| formula | space group | system | method | mean atomic volume [A^3/atom] |
|---|---|---|---|---|
| Li₃Mn₂GeP | P4mm | - | DFT (PBE) | 15 |
| AuSnF₈ | Cm | - | DFT (PBE) | 20 |
| SrOsO₂N | Ima2 | - | r2SCAN meta-GGA | 12 |
| As₂TeSe₂ | C2 | - | r2SCAN+D4 | 30 |
| CrMn₃N | P4/mmm | - | DFT (PBE) | 11 |
| TiTaCo6 | Amm2 | - | r2SCAN meta-GGA | 12 |
| K₃Fe₄S₈ | C2 | - | r2SCAN meta-GGA | 26 |
| La₂Ni₂I | P2/m | ISPIN = 1 | r2SCAN meta-GGA | 27 |
| O₄N₃H₉S₂ | P1 | - | PBE+D3 | 10 |
| CdGe2O5 | C2/c | - | r2SCAN meta-GGA | 11 |
| CuFeCl₄ | Cmcm | - | r2SCAN+U+rVV10 | 21 |
| PdAu₃Sn₆ | P3m1 | - | r2SCAN meta-GGA | 24 |